rev-vdW-DF2 predicts that the decomposition of adsorbed cyclo[CH(O)CH2CH2CHCHCH2CH2CH] to adsorbed 1,5-cyclooctadiene and adsorbed O on Rh(100) (cod: 1,5-cyclooctadiene) has a transition-state O–C bond length for the bond being broken of 2.05 angstrom, an abs(ν_imag) at the TS, rigid slab of 368 1/cm, a transition-state net Bader charge of the adsorbate of -0.70 e and a ZPVE correction to the forward barrier height of -0.05 eV.